Task: estimate the DFT (PBEsol) result for the (10-10) surface of Ti<sub>2</sub>NbCN<sub>2</sub> (P-3m1, No. 164) (d<sub>slab</sub> = 5.3 Å).
Answer: work function 3.96 eV

Q: What does PW91 give for the (001) surface of W4GaS8 (F-43m) (4.9 Å film)?
A: The work function is 4.42 eV.

Q: What does PBE+D3(BJ) give for a nanosheet of rhombohedral Cd2AsBr (R3m, no. 160) (number of layers: 1) (remark: doubtful)?
A: The work function is 4.52 eV.

Q: What does DFT (PBE) give for a (111) film of Nb3Sn (about 7 Å thick, with Au for the outermost Sn)?
A: The work function is 4.67 eV.

Q: What does DFT (PBE) give for substitutional thallium on the germanium site (Tl<sub>Ge</sub>) in a sheet of GeSe (Tl doping level: 25%) (remark: doubtful)?
A: The work function is 4.32 eV.

Q: What does DFT-LDA give for a (0001)-oriented slab of Pb (~15 Å thick, outermost Pb replaced by Sb)?
A: The work function is 4.75 eV.

Task: estimate the DFT (PBE) result for the (10-10) surface of Ta2NbC3 (P-3m1) (13.7 Å film).
Answer: work function 4.19 eV

Task: estimate the r2SCAN+rVV10 result for the (001) surface of RuCoNi (P2<sub>1</sub>/m, No. 11) (d<sub>slab</sub> = 12.3 Å) (remark: doubtful).
Answer: work function 5.46 eV

Task: estimate the DFT-LDA result for the (010) surface of WP<sub>2</sub> (Cmc2<sub>1</sub>, No. 36) (d<sub>slab</sub> = 22.2 Å).
Answer: work function 5.12 eV

Task: estimate the DFT (PBEsol) result for a neutral Se vacancy in a sheet of NbSe2 (36-atom cell).
Answer: work function 5.39 eV

Task: estimate the PBE+D3(BJ) result for an ultrathin sheet of VSn<sub>2</sub>S<sub>6</sub> (C2/m, No. 12) (1 layer thick).
Answer: work function 5.98 eV

Q: What does DFT (PBE) give for the (11-20) surface of SrLi<sub>4</sub>CTe (R3m, No. 160) (d<sub>slab</sub> = 8.5 Å) (remark: doubtful: the cells may differ in a second way, such as a distortion that only some of them made, so their differences needn't come from the stated change)?
A: The work function is 2.72 eV.

Q: What does rSCAN give for the (0001) surface of ordered W<sub>0.25</sub>Mo<sub>0.75</sub> (R-3m, No. 166) (d<sub>slab</sub> = 5.4 Å)?
A: The work function is 4.17 eV.

Task: estimate the DFT-LDA result for the (001) surface of LiCoAs (P4/nmm, No. 129) (d<sub>slab</sub> = 6.1 Å) (remark: doubtful).
Answer: work function 3.20 eV

Task: estimate the DFT (PBEsol) result for a (111)-oriented slab of TiPt<sub>3</sub> (thickness ≈ 9 Å).
Answer: work function 5.35 eV

Q: What does DFT (PBE) give for the (100) surface of Th2S3-type Ti2O3 (Pnma) (11.8 Å film)?
A: The work function is 4.55 eV.
Experimentally, Ti2O3 (R-3c) has a work function of 3.9 eV (single crystal, (10-12) face, UHV cleaved).

Task: estimate the DFT (PBEsol) result for a (111) film of La2MnGa6 (about 10 Å thick (on the ordered crystal's own axes), with Ge for the outermost Ga).
Answer: work function 3.95 eV

Task: estimate the DFT-LDA result for the (010) surface of FeNiB<sub>2</sub> (P2<sub>1</sub>/m, No. 11) (d<sub>slab</sub> = 6.0 Å).
Answer: work function 5.48 eV

Q: What does DFT-LDA give for the (001) surface of Hf<sub>3</sub>CN<sub>2</sub> (Immm, No. 71) (d<sub>slab</sub> = 14.5 Å)?
A: The work function is 2.74 eV.

Q: What does DFT (PBEsol) give for the (110) surface of CoNi<sub>2</sub>Al<sub>3</sub> (P4/mmm, No. 123) (d<sub>slab</sub> = 4.0 Å)?
A: The work function is 4.78 eV.

Q: What does revPBE+D3(BJ) give for the (001) surface of GaAl<sub>2</sub> (C2/m, No. 12) (d<sub>slab</sub> = 18.8 Å)?
A: The work function is 4.21 eV.

Task: estimate the revPBE result for the (110) surface of zincblende TaC (d<sub>slab</sub> = 5.1 Å).
Answer: work function 3.87 eV
In experiments on TaC (Fm-3m), the work function is 3.93 eV (298 K).

Q: What does DFT (PBE) give for a (0001)-oriented slab of Mg<sub>3</sub>Au (~13 Å thick, outermost Mg replaced by In)?
A: The work function is 4.13 eV.

Q: What does DFT (PBE) give for the (001) surface of InTe (Fm-3m, No. 225) (d<sub>slab</sub> = 12.3 Å)?
A: The work function is 4.26 eV.

Q: What does DFT (PBE) give for the (11-20) surface of MoSiC<sub>2</sub> (P3m1, No. 156) (d<sub>slab</sub> = 7.8 Å)?
A: The work function is 4.56 eV.

Task: estimate the DFT (r2SCAN) result for the (100) surface of RuC<sub>2</sub> (Pmmn, No. 59) (d<sub>slab</sub> = 6.4 Å).
Answer: work function 4.75 eV

Task: estimate the DFT (PBEsol) result for the (110) surface of CoNiSi<sub>2</sub> (Pmc2<sub>1</sub>, No. 26) (d<sub>slab</sub> = 8.2 Å).
Answer: work function 4.54 eV

Task: estimate the DFT-LDA result for the (110) surface of tetragonal CrB (I4<sub>1</sub>/amd, No. 141) (d<sub>slab</sub> = 4.1 Å).
Answer: work function 5.36 eV
As measured, CrB (Cmcm) has a work function of 3.03 eV (298 K).

Q: What does PBE+D2 give for the (0001) surface of 4H-Ag (P63/mmc) (7.0 Å film)?
A: The work function is 4.59 eV.
When Ag (Fm-3m) is measured, the work function is 4.3 eV (bulk).

Task: estimate the DFT (r2SCAN) result for the (11-20) surface of TaNbN2 (P-6m2) (7.3 Å film).
Answer: work function 4.37 eV

Task: estimate the DFT-LDA result for the (100) surface of NiAl5 (C2/m) (13.3 Å film).
Answer: work function 4.19 eV

Task: estimate the DFT (PBEsol) result for the (110) surface of zincblende FeN (d<sub>slab</sub> = 7.4 Å) (remark: doubtful).
Answer: work function 5.11 eV